Simulation summary

With r2SCAN+rVV10 with HSE06 band edges, we obtain for orthorhombic Sr3Sn2O7(100) on a tetragonal Ba2SnO4(001) substrate a valence band step from Ba2SnO4 to Sr3Sn2O7 of -0.110 eV and a conduction band step from Ba2SnO4 to Sr3Sn2O7 of -0.401 eV.
Calculations on Fm-3m Rb2PbCl6(110) on Pn-3m Cu2O(110) with r2SCAN+rVV10 with HSE06 band edges yield a valence band step from Cu2O to Rb2PbCl6 of -1.40 eV and a conduction band step from Cu2O to Rb2PbCl6 of -1.08 eV.
With r2SCAN+rVV10, we obtain for a bilayer with W0.5Mo0.5S2 on top of HfS2 an interlayer binding energy of 15.9 meV Å⁻², an interlayer distance d of 3.37 Å and an interface dipole energy of -0.0288 eV.
Calculations on magnesium metaborate (MgB2O4) [C2/c, No. 15] with derived from HSE06 and from an estimate of the branch point (r2SCAN) yield an EBP − E_CBM (shifted) of -3.848 eV.
With r2SCAN+rVV10, we obtain for F-43m InP(111)B on R-3c Ga2O3(0001) a work of separation per unit area of 1.29 J m⁻², a shortest nearest-neighbour distance across the interface of 2.08 Å and an interface dipole potential of -0.670 eV.
With r2SCAN+rVV10 with HSE06 band edges, we obtain for tetragonal BaSe3(100) on a zinc-blende ZnTe(110) substrate, lattice match 3 a valence band step from ZnTe to BaSe3 of -0.669 eV and a conduction band step from ZnTe to BaSe3 of -0.845 eV.
With r2SCAN+rVV10, we obtain for the kagome CoSn(10-10)/hexagonal Mg(10-10) interface a work of separation per unit area of 2.22 J m⁻², a shortest nearest-neighbour distance across the interface of 2.56 Å and a work function difference (CoSn minus Mg) of 0.733 eV.
Calculations on calcite-type chromium orthoborate with DFT (r2SCAN) yield a shear elastic modulus of 125 GPa and a Young's modulus of 314 GPa.